Calculated properties

| compound | symmetry | system | theory | result |
|---|---|---|---|---|
| VCu2 | P6/mmm | - | r2SCAN | average DOS within approximately ±0.2 eV of the Fermi level 0.358 states/eV per atom; average band velocity magnitude at E_F 3.926 10⁵ m/s; Drude ħω_p (rms average over x, y and z) 3.901 eV; bare in-plane plasma frequency ω_p,ab 2.102 eV; Drude plasma energy ħω_p along the c axis 6.068 eV; direction-averaged ρλ 16.89 10⁻¹⁶ Ω m² |
| trigonal copper gallium diselenide (CuGaSe2) | #156 | - | LDA (VWN) | average DOS within approximately ±0.2 eV of the Fermi level 0.184 states/eV per atom |
| trigonal AgAu2In2 | #164 | - | HISS+SOC | average DOS within approximately ±0.2 eV of the Fermi level 0.207 states/eV per atom |
| trigonal Ga2Si2Sr | #164 | - | AM05 | average DOS within approximately ±0.2 eV of the Fermi level 0.203 states/eV per atom |
| Ta3MoO6 | R3 | - | r²SCAN+D3(BJ) | average DOS within approximately ±0.2 eV of the Fermi level 0.531 states/eV per atom |
| monoclinic Al6TaW | #12 | - | MS-B86bl | average DOS within approximately ±0.2 eV of the Fermi level 0.397 states/eV per atom |
| trigonal Mo2Se6Ti | #156 | - | rVV10 | average DOS within approximately ±0.2 eV of the Fermi level 0.210 states/eV per atom; Voigt–Reuss–Hill shear modulus 25.93 GPa; Young's modulus E in the Hill approximation 65.71 GPa; C11 143.3 GPa; C12 45.53 GPa; C13 16.81 GPa |
| tetragonal N5Nb4 | #87 | +1.5% [100] uniaxial strain | BLYP | average DOS within approximately ±0.2 eV of the Fermi level 0.239 states/eV per atom |